layered LiMoO2 (space group R-3m), (11-20) surface, 4.1 Å film by revPBE -> electronic density of states near the Fermi level (within about 0.2 eV) 0.490 states/eV per atom
Al (space group Fm-3m), (001) surface, 6.1 Å film by PBE (remark: doubtful) -> electronic density of states near the Fermi level (within about 0.2 eV) 0.394 states/eV per atom
Sr₂AgO₄(001) surface (space group I4/mmm), 6.2 Å thick layer by PBE (remark: doubtful) -> electronic density of states near the Fermi level (within about 0.2 eV) 0.204 states/eV per atom
NaNiSe₂(001) surface (space group C2/c), 7.3 Å thick layer by PBEsol -> electronic density of states near the Fermi level (within about 0.2 eV) 0.704 states/eV per atom
ZrSi₂(110) surface (space group Cmcm), 7.1 Å thick layer by PBE -> electronic density of states near the Fermi level (within about 0.2 eV) 0.404 states/eV per atom
TaWS₄ (space group Cm), atomically thin sheet, thickness of 2 layers by rVV10 -> electronic density of states near the Fermi level (within about 0.2 eV) 0.417 states/eV per atom
FeCoPt (space group Imm2) by PBE -> electronic density of states near the Fermi level (within about 0.2 eV) 1.068 states/eV per atom, average Fermi velocity 2.844 10⁵ m/s, near-E_F spin polarization -67.50 %, highest spin moment of any atom 2.772 μ_B
Ba(111) surface (space group Fm3̄m), 14.3 Å thick layer by WC (remark: doubtful) -> electronic density of states near the Fermi level (within about 0.2 eV) 1.912 states/eV per atom
TiSi2-type TiGe₂(100) surface, 6.2 Å thick layer by PBE -> electronic density of states near the Fermi level (within about 0.2 eV) 0.839 states/eV per atom
IrO₂(110) surface (space group Pa3̄), 5.2 Å thick layer by PBEsol (remark: doubtful: the cells may differ in a second way, such as a distortion that only some of them made, so their differences needn't come from the stated change) -> electronic density of states near the Fermi level (within about 0.2 eV) 0.417 states/eV per atom
CeIr₂P₂(100) surface (space group P4/nmm), 8.2 Å thick layer by PBEsol -> electronic density of states near the Fermi level (within about 0.2 eV) 1.157 states/eV per atom
NiFe(112̄0) surface (space group P6̄m2), 6.2 Å thick layer by PBEsol -> electronic density of states near the Fermi level (within about 0.2 eV) 1.066 states/eV per atom, near-E_F spin polarization -67.83 %, highest spin moment of any atom 2.952 μ_B